{"formula": "LiBa2CuP2", "sg": "P-6m2", "case": "(11-20) surface, 8.6 Å film", "xc": "GGA-PBEsol", "ionization potential (IP) [eV]": 2.93}
{"formula": "NbCo", "sg": "Pnma", "xc": "mBEEF", "density of states within about 0.2 eV of the Fermi energy [states/eV per atom]": 0.598}
{"formula": "Pd2SiYb(010) slab", "sg": "Pnma, No. 62", "case": "3.4 Å thin film", "xc": "r²SCAN", "remark": "doubtful", "density of states within about 0.2 eV of the Fermi energy [states/eV per atom]": 3.768}
{"formula": "CoPt2", "sg": "I41/amd, No. 141", "xc": "GGA-PBEsol", "volume [Å^3/atom]": 13.7}
{"formula": "Ba3SiO5", "sg": "I4/mcm", "case": "Ni substituting for Si, 1 in 4", "xc": "DSH", "total spin moment per cell [μB]": 4}
{"formula": "MgTiTa2O8", "sg": "C2", "case": "neutral Ti-on-Ta antisite (8-fold site), 24-atom cell, from the pure elements", "xc": "SevenNet-l3i5 (machine-learned potential)", "energy of formation [eV]": 2.02}
{"formula": "AlB2GaN4", "sg": "P3m1, No. 156", "xc": "r²SCAN", "formation energy from the elements [eV/atom]": -0.83}
{"formula": "Ag2AuIn(100) slab", "sg": "I4/mmm, No. 139", "case": "6.1 Å thin film", "xc": "TM", "density of states within about 0.2 eV of the Fermi energy [states/eV per atom]": 0.343}